{"compound": "cubic strontium nickel tungstate", "method": "r2SCAN+U", "magnetic moment [μB per atom]": 0.0}
{"compound": "FeSeCl7", "space_group": "P1", "method": "r2SCAN+U+rVV10", "magnetic moment [μB per atom]": 0.0}
{"compound": "CrB-type ScGa", "method": "r2SCAN meta-GGA", "magnetic moment [μB per atom]": 0.1}
{"compound": "orthorhombic MnPa₆Cl₁₅", "space_group": "Fmm2", "method": "r2SCAN+U+rVV10", "magnetic moment [μB per atom]": 0.1}
{"compound": "tetragonal Sc₂TaNbGe₂", "space_group": "P-4m2", "method": "r2SCAN meta-GGA", "magnetic moment [μB per atom]": 0.2}
{"compound": "tetragonal MnSnF₄", "space_group": "I4₁md", "method": "r2SCAN+U", "magnetic moment [μB per atom]": 0.0}
{"compound": "Ca2Ac3NpN6", "space_group": "P-1", "method": "r2SCAN meta-GGA", "magnetic moment [μB per atom]": 0.2}
{"compound": "monoclinic BaMgVF₇", "space_group": "P2₁/c", "method": "r2SCAN+U", "magnetic moment [μB per atom]": 0.2}
{"compound": "orthorhombic Y₃Ga₂Al", "space_group": "Pnma", "method": "r2SCAN meta-GGA", "magnetic moment [μB per atom]": 0.1}
{"compound": "monoclinic KTl₂PuF₆", "space_group": "C2/m", "method": "r2SCAN meta-GGA", "magnetic moment [μB per atom]": 0.5}
{"compound": "Mn13Si2", "space_group": "P-1", "method": "r2SCAN meta-GGA", "magnetic moment [μB per atom]": 0.0}
{"compound": "orthorhombic Ag₂PO₄", "space_group": "Fddd", "method": "r2SCAN meta-GGA", "magnetic moment [μB per atom]": 0.1}
{"compound": "Ba4SrSn3O12", "space_group": "Im-3m", "method": "r2SCAN meta-GGA", "magnetic moment [μB per atom]": 0.1}
{"compound": "hexagonal Sc₂MnIr₃", "space_group": "P6₃/mmc", "method": "r2SCAN meta-GGA", "magnetic moment [μB per atom]": 0.0}
{"compound": "monoclinic K₂Rh₂NpSe₆", "space_group": "C2/m", "method": "r2SCAN+rVV10", "magnetic moment [μB per atom]": 0.0}
{"compound": "monoclinic Cs₂LiVI₆", "space_group": "C2/m", "method": "r2SCAN+U+rVV10", "magnetic moment [μB per atom]": 0.0}